With r²SCAN+rVV10, we obtain for LaYAs2 (space group P4/mmm, No. 123) a main component Vzz of the EFG tensor at La of 0.34 ×10²¹ V/m², an asymmetry parameter of the electric field gradient at La of 0.00, a modulus of the lanthanum nuclear quadrupole coupling e²Qq/h of 1.70 MHz, a highest NQR transition frequency for La of 0.364 MHz, a main component Vzz of the EFG tensor at Y of -0.51 ×10²¹ V/m² and an asymmetry parameter of the electric field gradient at Y of 0.00.
Calculations on ScNbNi2Sn2 (space group R3m, No. 160) with r2SCAN yield an average electron effective mass of 0.84 m_0.
With r2SCAN, we obtain for Mg3Ni2Al (space group Fd-3m, No. 227) a colour parameter L* of 86, a colour parameter a* of -4, a b* of 9 and a C* of 9.
Calculations on Ag3In (space group C2/m, No. 12) with r2SCAN yield a calculated band gap of 0.00 eV.
With r2SCAN, we obtain for HfMoCo4 (space group F-43m, No. 216) a μ0M of 1.11 T and a degree of spin polarisation at the Fermi energy of -39 %.
With r²SCAN+rVV10, we obtain for K3LaU2Te6 (space group C2/m, No. 12) an average electron effective mass of 0.53 m_0.
With r2SCAN, we obtain for Ni6SnS2 (space group I4mm, No. 107) a Ni 3d projected DOS at the Fermi level (states/eV per Ni atom) of 0.61, a Sn 5s projected DOS at the Fermi level (states/eV per Sn atom) of 0.022, a Sn 5p projected DOS at the Fermi level (states/eV per Sn atom) of 0.26 and a S 3p projected DOS at the Fermi level (states/eV per S atom) of 0.36.
Calculations on MgPt2Zn (space group Cmmm, No. 65) with r2SCAN yield a Pt 5d orbital occupancy per atom of 9.4, a centroid of the occupied Pt 5d PDOS (EF = 0) of -3.35 eV, a Zn 3d orbital occupancy per atom of 10 and a centroid of the occupied Zn 3d PDOS (EF = 0) of -7.30 eV.
With r²SCAN+rVV10, we obtain for Tl2Ag2USe4 (space group C2/m, No. 12) a total magnetic moment per atom of 0.22 μ_B/atom.
With r²SCAN+U, we obtain for CaNiSnO(PO4)2 (space group Pnma, No. 62) an E_above_hull of 30 meV/atom, a crystal density of 3.99 g/cc and a ΔEf with SOC of -2.438 eV per atom.
Calculations on HgCd(SCN)4 (space group I-4) with r2SCAN yield an average electron effective mass of 2.10 m_0.
Calculations on Bi3InS6 (space group R3m) with r²SCAN shifted to the HSE06 gap with spin–orbit coupling yield a no(589 nm) of 4.59 and a refractive index nc at 589 nm of 4.30.
With r2SCAN, we obtain for Ca4PtAu (space group C2/c, No. 15) an optical reflectivity R at 450 nm of 59 %, an optical reflectivity R at 550 nm of 67 %, an optical reflectivity R at 633 nm of 68 % and an optical reflectivity R at 650 nm of 68 %.
With r2SCAN, we obtain for Sr2NiSi3 (space group Pmm2, No. 25) a Ni 3d orbital occupancy per atom of 9.0, a centroid of the occupied Ni 3d PDOS (EF = 0) of -1.83 eV, a Si 3p orbital occupancy per atom of 3.4 and a centroid of the occupied Si 3p PDOS (EF = 0) of -2.93 eV.
With r2SCAN, we obtain for K3Cd2SbO6 (space group C2/m, No. 12) an electron effective mass mn* (density of states) of 0.35 m_0, an effective density of states at the conduction band edge at 300 K of 5.2e+18 per cm³, an energy of the next conduction band above the lowest one of 3.43 eV, a mh* of 4.2 m_0, a hole density-of-states effective mass of 8.8 m_0 and an effective density of states in the valence band at 300 K of 6.6e+20 per cm³.
With r²SCAN+rVV10, we obtain for Ba2SrIn2As4 (space group C2/m, No. 12) a valence-band separation Ev1 − Ev2 of 0.51 eV.
Calculations on Ba4MgRe2O12 (space group R3m, No. 160) with r²SCAN shifted to the HSE06 gap yield a no(589 nm) of 2.29 and a refractive index nc at 589 nm of 2.24.
With r²SCAN+rVV10, we obtain for C10H16N6NiO6 (space group P21/c, No. 14) an energy separation to the next valence band of the same spin of 0.00 eV and an energy spacing ΔE between the α- and β-spin valence-band tops of 0.88 eV.
With r2SCAN, we obtain for Sc3SiSe (space group P21/m, No. 11) a heat of formation of -1.06 eV per atom.
With r²SCAN+rVV10, we obtain for K4CuAgSb2 (space group C2/m) a K 3p orbital occupancy per atom of 6.0, an occupied K 3p band center relative to the valence band maximum of -14.68 eV, a Cu 3d orbital occupancy per atom of 9.8, an occupied Cu 3d band center relative to the valence band maximum of -1.76 eV, an Ag 4d orbital occupancy per atom of 9.9 and an occupied Ag 4d band center relative to the valence band maximum of -4.10 eV.
Calculations on C20H14Co (space group P-1, No. 2) with r²SCAN+rVV10 yield an average atomic basin volume of cobalt from Bader analysis of 10.9 Å3, an average atomic basin volume of carbon from Bader analysis of 10.8 Å3 and an average atomic basin volume of hydrogen from Bader analysis of 6.6 Å3.
With r2SCAN, we obtain for Mg7Sn2Bi2 (space group Cmmm, No. 65) a nearest-neighbour Mg–Sn distance of 2.71 angstrom and a nearest-neighbour Mg–Bi distance of 3.01 angstrom.
Calculations on CaMg3Rh4 (space group P4/mmm) with r2SCAN yield a B0 of 108 GPa.
With r2SCAN, we obtain for V8Cr2Ir (space group C2/m, No. 12) an electronic density of states N(EF) with SO coupling of 0.84 per eV per atom and an E_coh with spin-orbit coupling of 4.79 eV per atom.
With r2SCAN, we obtain for Li3Co2H9 (space group P63/mmc, No. 194) a nearest-neighbour Co–H distance of 1.48 angstrom and a nearest-neighbour Li–H distance of 2.12 angstrom.
With r²SCAN+rVV10 shifted to the HSE06 gap, we obtain for Na3TbEr2Te6 (space group C2/m, No. 12) a n(0) of 2.61, an ε∞ of 6.82, an optical constant n at 589 nm of 2.93, a birefringence in the long-wavelength limit of 0.173, a refractive-index anisotropy at 589 nm of 0.308 and an E_onset (direct absorption, α = 1/μm) of 2.92 eV.
With r²SCAN with spin–orbit coupling, we obtain for FeRuPt6 (space group C2/m) a magnetocrystalline anisotropy coefficient of 2.07 MJ/m³ and a MAE of 0.76 meV per magnetic atom.
With r²SCAN+rVV10, we obtain for CaAtF (space group P4/nmm, No. 129) an E_above_hull of 0.0 meV/atom, a crystal density of 5.89 g/cc and a ΔEf with SOC of -2.863 eV per atom.
With r²SCAN+rVV10, we obtain for SrBr2·6H2O (space group P321, No. 150) a B0 of 24 GPa.
With r²SCAN+rVV10, we obtain for NaPdBr5 (space group C2/c, No. 15) an atomic volume of 27.4 Å^3/atom.
With r2SCAN, we obtain for Ba2PtIn6 (space group P-3m1, No. 164) a Ba 5p orbital occupancy per atom of 5.9, a centroid of the occupied Ba 5p PDOS (EF = 0) of -13.82 eV, a Pt 5d orbital occupancy per atom of 9.0, a centroid of the occupied Pt 5d PDOS (EF = 0) of -3.26 eV, an In 5s orbital occupancy per atom of 1.3 and a centroid of the occupied In 5s PDOS (EF = 0) of -5.17 eV.
With r2SCAN, we obtain for La4B3C4 (space group P2/m, No. 10) an unscreened plasma energy of the conduction electrons of 2.41 eV, a lowest principal unscreened plasma frequency of 2.01 eV, a lowest plasmon frequency of 12.09 eV, a solar absorptance of an opaque sample of 63 %, a visible light transmission (VLT) through a 10 nm film of 53 % and a bandwidth of hyperbolic dispersion of 0.00 eV.